DFT results

[GGA-PBEsol] BaPdBi (space group P-6m2, hexagonal): ρ(300 K) for 8 nm × 8 nm wire = 55.6 μΩ cm
[GGA-PBEsol] NaSrAu2P2 (space group P-3m1, trigonal): ρ(300 K) for 8 nm × 8 nm wire = 23.6 μΩ cm
[GGA-PBEsol] LiPd2CuH (space group P4/mmm, tetragonal): ρ(300 K) for 8 nm × 8 nm wire = 23.8 μΩ cm
[GGA-PBEsol] KCu2S2 (space group P-3m1): ρ(300 K) for 8 nm × 8 nm wire = 43.6 μΩ cm